{"formula": "Cu3Au-type Cu3Pd", "case": "(111)-oriented surface, 8.6-Å-thick slab", "xc": "PBE", "density of states within about 0.2 eV of the Fermi energy [states/eV per atom]": 0.353}
{"formula": "rock-salt InN", "sg": "No. 225", "case": "(001)-oriented surface, 18.6-Å-thick slab", "xc": "PBE", "density of states within about 0.2 eV of the Fermi energy [states/eV per atom]": 0.040}
{"formula": "AlCu", "sg": "P-6m2", "case": "(11-20) surface, 9.8 Å film", "xc": "PBE", "density of states within about 0.2 eV of the Fermi energy [states/eV per atom]": 0.302}
{"formula": "CrB-type NiZr", "case": "(110)-oriented surface, 9.3-Å-thick slab", "xc": "PBE", "density of states within about 0.2 eV of the Fermi energy [states/eV per atom]": 0.822}
{"formula": "4H-Ag", "xc": "LDA", "density of states within about 0.2 eV of the Fermi energy [states/eV per atom]": 0.273, "mean magnitude of the group velocity on the Fermi surface [10⁵ m/s]": 13.58}
{"formula": "GaInNAs", "sg": "No. 156", "xc": "r2SCAN+D3(BJ)", "density of states within about 0.2 eV of the Fermi energy [states/eV per atom]": 0.264, "mean magnitude of the group velocity on the Fermi surface [10⁵ m/s]": 4.519}
{"formula": "Mn2SrAs2", "sg": "No. 164", "case": "(11-20)-oriented surface, 4.0-Å-thick slab", "xc": "r²SCAN", "remark": "not the ground state", "density of states within about 0.2 eV of the Fermi energy [states/eV per atom]": 0.376, "degree of spin polarisation around EF [%]": 53.42, "highest spin moment of any atom [μB]": 3.610}
{"formula": "PtSeTe", "sg": "No. 156", "xc": "r²SCAN", "density of states within about 0.2 eV of the Fermi energy [states/eV per atom]": 0.276}
{"formula": "Au", "sg": "Fm-3m", "case": "(111) surface, 9.4 Å film", "xc": "r²SCAN", "density of states within about 0.2 eV of the Fermi energy [states/eV per atom]": 0.284}
{"formula": "PtTe", "sg": "No. 166", "case": "ultrathin sheet, 1L nanosheet", "xc": "PBE+D3(BJ)", "density of states within about 0.2 eV of the Fermi energy [states/eV per atom]": 0.596}
{"formula": "MoTaN", "sg": "No. 129", "case": "(100)-oriented surface, 4.6-Å-thick slab", "xc": "PBE", "density of states within about 0.2 eV of the Fermi energy [states/eV per atom]": 0.677}
{"formula": "CuLaSrO4", "sg": "No. 107", "case": "(100)-oriented surface, 9.5-Å-thick slab", "xc": "vdW-DF-cx", "density of states within about 0.2 eV of the Fermi energy [states/eV per atom]": 0.267}
{"formula": "TaNi2", "sg": "I4/mmm", "xc": "PBE", "density of states within about 0.2 eV of the Fermi energy [states/eV per atom]": 0.435, "mean magnitude of the group velocity on the Fermi surface [10⁵ m/s]": 4.198}
{"formula": "Ni3Ru", "sg": "No. 59", "case": "(100)-oriented surface, 8.2-Å-thick slab", "xc": "PBEsol", "density of states within about 0.2 eV of the Fermi energy [states/eV per atom]": 1.733}
{"formula": "BiIn", "sg": "No. 129", "case": "(100)-oriented surface, 9.9-Å-thick slab", "xc": "PBE", "remark": "doubtful", "density of states within about 0.2 eV of the Fermi energy [states/eV per atom]": 0.414}
{"formula": "RuWO4", "sg": "No. 65", "case": "(100)-oriented surface, 10.2-Å-thick slab", "xc": "PBE", "density of states within about 0.2 eV of the Fermi energy [states/eV per atom]": 0.646}
{"formula": "PdTiGe", "sg": "No. 189", "case": "(10-10)-oriented surface, 15.4-Å-thick slab", "xc": "PBE", "density of states within about 0.2 eV of the Fermi energy [states/eV per atom]": 0.768}
{"formula": "ε-InAu3", "case": "(100)-oriented surface, 4.7-Å-thick slab", "xc": "PBE+D3(BJ)", "density of states within about 0.2 eV of the Fermi energy [states/eV per atom]": 0.314}
{"formula": "alpha-BiLi", "case": "(110)-oriented surface, 4.7-Å-thick slab", "xc": "AM05", "density of states within about 0.2 eV of the Fermi energy [states/eV per atom]": 0.428}
{"formula": "ZnNaSb", "sg": "No. 129", "case": "(100)-oriented surface, 11.2-Å-thick slab", "xc": "PBE", "density of states within about 0.2 eV of the Fermi energy [states/eV per atom]": 0.073}
{"formula": "NiCoAsI", "sg": "No. 156", "case": "ultrathin sheet, 1L nanosheet", "xc": "rev-vdW-DF2", "density of states within about 0.2 eV of the Fermi energy [states/eV per atom]": 0.875}
{"formula": "NiFeBeSi", "sg": "No. 216", "xc": "WC", "density of states within about 0.2 eV of the Fermi energy [states/eV per atom]": 0.489, "mean magnitude of the group velocity on the Fermi surface [10⁵ m/s]": 2.943}
{"formula": "AuSn2", "sg": "Fm-3m", "case": "(111) surface, 3.9 Å film", "xc": "revPBE", "density of states within about 0.2 eV of the Fermi energy [states/eV per atom]": 0.560}
{"formula": "Ge2Si", "sg": "No. 139", "case": "ultrathin sheet, layer count 4", "xc": "LDA", "remark": "doubtful: the k-mesh, or the interpolation on it, may be too coarse", "density of states within about 0.2 eV of the Fermi energy [states/eV per atom]": 0.410}
{"formula": "PbSiCSn", "sg": "No. 25", "case": "ultrathin sheet, 1L nanosheet", "xc": "vdW-DF-cx", "density of states within about 0.2 eV of the Fermi energy [states/eV per atom]": 0.243}
{"formula": "Al4Ag3", "sg": "No. 12", "case": "(100)-oriented surface, 11.4-Å-thick slab", "xc": "PBEsol", "density of states within about 0.2 eV of the Fermi energy [states/eV per atom]": 0.391}
{"formula": "TiMo", "sg": "Cmmm", "case": "(010) surface, 11.6 Å film", "xc": "WC", "density of states within about 0.2 eV of the Fermi energy [states/eV per atom]": 1.158}
{"formula": "NiRuSi4", "sg": "No. 12", "case": "(100)-oriented surface, 6.3-Å-thick slab", "xc": "LDA", "density of states within about 0.2 eV of the Fermi energy [states/eV per atom]": 0.496}
{"formula": "WMo2", "sg": "Fmmm", "case": "(001) surface, 20.0 Å film", "xc": "PW91", "density of states within about 0.2 eV of the Fermi energy [states/eV per atom]": 0.740}
{"formula": "CaCdPb", "sg": "P-62m", "case": "(10-10) surface, 6.7 Å film", "xc": "PBEsol", "density of states within about 0.2 eV of the Fermi energy [states/eV per atom]": 0.657}
{"formula": "TiGeSi", "sg": "No. 15", "case": "(001)-oriented surface, 4.3-Å-thick slab", "xc": "PBE", "density of states within about 0.2 eV of the Fermi energy [states/eV per atom]": 0.779}
{"formula": "Si3CSn2", "sg": "No. 44", "case": "(010)-oriented surface, 11.8-Å-thick slab", "xc": "rSCAN", "remark": "doubtful", "density of states within about 0.2 eV of the Fermi energy [states/eV per atom]": 0.201}